First-principles data

The H-B pair (H_{i}–B_{C}) in 3C-CSi (space group F-43m, #216) (in its lowest form at each charge) was studied in r2SCAN meta-GGA (remark: not checked against measurements), where its relaxation volume in charge state 0 equals 6.4 Å3, its biaxial strain coefficient of the defect formation energy ((001) plane, tensile positive), lowest value over all orientations, charge state 0 equals -169 meV/%, its upper bound over defect orientations of the formation energy change per unit tensile biaxial strain in the (001) plane, defect charge 0 equals -99 meV/%, its strain derivative of the defect formation energy for uniaxial stress along [110] (tensile strain positive), charge state 0, minimum over defect orientations equals -101 meV/% and its rate of change of the formation energy with uniaxial-stress tensile strain along [110], q = 0, highest value over orientations equals -53 meV/%. The model's 23 Hf atoms bonded to seven O in the amorphous HfO2 in a stack of a-HfO2-coated a-InGaZnO4 was studied in PBEsol on HSE06 geometries (remark: atoms' shifts narrowly missed their lab check; one small model of the interface; the frozen core made Hf's shifts 21% too large in test molecules), where its avg. initial-state Hf 4f CLS vs. mean BE in the a-HfO2 interior equals 0.03 eV, its minimum initial-state ΔBE(Hf 4f) vs. mean line in the a-HfO2 interior equals -0.28 eV and its maximum initial-state Hf 4f core-level shift relative to the mean line inside the amorphous HfO2 equals 0.35 eV. A Cr atom (in C5CrO5; bonded to 5 C, and to Si and Ni of the surface) of reacted Cr(CO)6 (split into C5CrO5 (on Ni and Si) and CO (on Ni)) on clean NiSi(010) surface (indexed in Pnma with b as the shortest axis) (coverage 0.89 per nm²) was studied in RPBE ΔSCF on r2SCAN+rVV10 geometries (remark: its lab check passed, but had no case like this; the thin slab distorts; the surface is metastable, as it has a lower form; its calibration, in a metal, may not carry over; other products may be lower; less sure for a transition metal in a compound), where its chromium 2p3/2 electron binding energy below the Fermi level after calibration against a single experimental peak equals 574.62 eV. The reaction Sn* + 4 F* + 3 SiCl4(g) → Sn vacancy + SnFCl3(g) + 3 SiFCl3(g) at a top Sn atom (originally bonded to 6 F) on SnF4(001) (1.65 nm² cell) was studied in ωB97M-V//r2SCAN+rVV10 (remark: r2SCAN+rVV10 missed its lab check on which materials etch), where its overall reaction energy, normalized per atom removed equals 1.51 eV. Within r2SCAN meta-GGA, an O vacancy near the interface of SiO2 on Si0.75Ge0.25(001) at the in-plane lattice constant of Si (5.7 Å into the amorphous SiO2 from interface 1, total charge 0, reaction: Si-Si + H2O → Si-OH + H-Si) (remark: one path at one site in one model; only H's modes are counted, with one too many at the saddle; not checked against measurements) is found to have a ΔE_ZPE‡ (forward, H) of -0.062 eV, a zero-point energy of the transition state minus that of the reactant state, with deuterium of -0.044 eV, a ZPE(transition state) − ZPE(final state) for hydrogen of -0.003 eV, a ΔZPE‡_rev (D) of -0.002 eV, a zero-point energy contribution to ΔE of reaction, with hydrogen of -0.059 eV and a zero-point energy correction to the reaction energy, with deuterium of -0.042 eV. Within RPBE//r2SCAN+rVV10, the reaction SiHCl(g) → SiHCl* (addition to dangling bonds; the Si atom bridges the two sites) at the two atoms of one dimer (bare Si and bare Si) on H-terminated Si(001)-(2×1) except at the reaction site (2.36 nm² cell) (remark: not checked against measurements; one of the step's bonds has already formed) is found to have an E_ads of the unreacted molecule (negative = bound) of -1.24 eV. Within ωB97M-V/SMD//B3LYP-D4, the Si-O bond-breaking step in wet etching of low-k SiCOH (modeled by the Si(CH3)2(OH)-OSiH3 cluster) by H3PO4 in water (3 further explicit waters, etchant at 1 mol/L, direct path with no adduct) (remark: this method missed its lab check) is found to have a gas-phase electronic energy term in the Gibbs free energy barrier ΔG‡ at 25 °C of -38.8 kJ mol⁻¹, a continuum solvation component of the Gibbs free energy barrier at 25 °C of 69.1 kJ mol⁻¹, a ZPE correction to the activation free energy at 25 °C of 6.4 kJ mol⁻¹, a thermal enthalpy part of the Gibbs energy barrier at 25 °C of -4.9 kJ mol⁻¹ and a −TΔ‡S (25 °C) of 65.9 kJ mol⁻¹. Within harmonic transition-state theory on r2SCAN+rVV10//rev-vdW-DF2, the elementary step MoF4* + * → MoF3* + F* on Mo3Si(110) with Si termination (remark: the same calculation in rev-vdW-DF2 missed its lab check on barriers) is found to have a lg(k_rev/s⁻¹) at 300 °C, site-normalised, unit coverages of 7.3.